Task: estimate the HSE06-D3(BJ)//r2SCAN+rVV10 result for the reaction O-H* + Al(iBu)3 → O-Al(iBu)2* + isobutane (first ligand exchange) on α-cristobalite SiO2(101) with 4.9 single silanols per nm² (1.63 nm² cell).
Answer: theoretical energy gap of the unreacted thin slab including surface states 7.75 eV, position of the slab's highest filled level on the vacuum scale prior to the reaction step -9.20 eV, energy of the slab's lowest unoccupied state relative to the vacuum level before reaction -1.44 eV, theoretical band gap Eg of the thin slab with surface states at the transition-state geometry 5.60 eV, theoretical gap between the highest occupied and lowest unoccupied levels of the reacted thin slab (surface states included, any gaseous product removed) 5.39 eV and top of the slab's occupied states referenced to vacuum after the step once any gaseous product has left -6.70 eV